DFT results

Formula  Space group  Case  Method  Remark  Energy relative to the I-42m order [meV/atom]
AlGaCu₂S₄  P1, No. 1  -  DFT (PBEsol)  doubtful: it relaxed to a cell whose proportions differ from the given one's by over 8%  37.02
Cu₄Lu₃YC₄  Amm2, No. 38  -  HISS  doubtful: it includes the strain energy of another functional's geometry  0.258
GaHg₂NaS₄  Ama2, No. 40  -  HSE06 hybrid DFT  doubtful: it includes the strain energy of another functional's geometry  41.48
NaZn2AlSe4  Ama2  -  DFT (PBEsol)  -  55.77
AgCd2AlS4  Ama2  -  HSEsol  doubtful: it includes the strain energy of another functional's geometry  64.57
Cu₃SbSe₄  Amm2, No. 38  -  HSE06 hybrid DFT  doubtful: it includes the strain energy of another functional's geometry  94.01
In₂CuAgS₄  C2, No. 5  -  DFT-LDA  doubtful: it includes the strain energy of another functional's geometry  1.126
Cu₃SbTe₄  Pmm2, No. 25  Amm2 order  PET-OMat-S (machine-learned potential)  -  39.80
Hg₂SeTe  I2₁2₁2₁, No. 24  -  HSE06 hybrid DFT  doubtful: it includes the strain energy of another functional's geometry  -1.079
Ga₂MgTe₄  Ama2, No. 40  -  HSE12  doubtful: it includes the strain energy of another functional's geometry  8.043
HgCd₃Te₄  Pmm2, No. 25  -  Stillinger-Weber (force field)  -  0.006